Simulation summary

crystal; symmetry; case; method; result; lab value
pyrochlore lanthanum dititanate; -; point defect Sn_Ti, 1/8 substitution; r²SCAN; "theoretical largest spacing between adjacent energy levels near the Fermi level 3.405 eV; theoretical energy gap between occupied and unoccupied states 3.405 eV"; undoped La2Ti2O7 (monoclinic perovskite, P21): band gap 3.8 eV
rhombohedral BaPb3; R-3m; -; LDA; N(E) within ~0.4 eV of E_F 0.520 states/eV per atom; -
orthorhombic Co3NiPtCu3Al8; Pmm2; -; LDA; "N(E) within ~0.4 eV of E_F 0.412 states/eV per atom; largest local magnetic moment (spin contribution) 0.009 μ_B"; -
SiGe5N8; Pm; neutral Si-on-Ge antisite (site 1 of 5), 42-atom cell, from the pure elements; MACE-MPA-0 (machine-learned potential); energy of formation -2.31 eV; -
monoclinic KAgSb2S4; C2; -; GGA-PBEsol; "average distance from K to its 6 nearest neighbors 3.051 Å; average distance from Ag to its 6 nearest neighbors 3.047 Å"; -
cubic trivanadium silicide; -; point defect Si_V^0, 32 atoms/cell; AM05; N(E) within ~0.4 eV of E_F 0.997 states/eV per atom; -
TiSiO4; P321; -; PBEsol+U; "theoretical largest spacing between adjacent energy levels near the Fermi level 4.021 eV; theoretical energy gap between occupied and unoccupied states 4.021 eV"; -
PbFCl-type SrFBr; -; (100) facet, 6.3-Å-thick slab; rVV10; ionization potential (IP) 5.46 eV; -